DFT results

tetragonal Mo5Si3 in I4/mcm, No. 140, Mo-on-Si antisite, Si-8h site
functional: RPBE + dilute-defect thermodynamics
remark: not checked against measurements
low-temperature effective formation energy at exact stoichiometry: 1.02 eV

dissociation of adsorbed HI into adsorbed H and I on the Si-terminated (112) surface of tetragonal MoSi2 at an initial oxygen coverage of 14.5 atoms/nm², slab cell with a surface area of 1.24 nm²
functional: optB88-vdW//rev-vdW-DF2
remark: the same calculation in rev-vdW-DF2 missed its lab check on clean surfaces' barriers; the layer has a lower arrangement that the search missed; the surface itself rearranges; may include a further rebuilding of the surface; any barrier to entering the layer is left out
ETS relative to the gas-phase reactant: -0.66 eV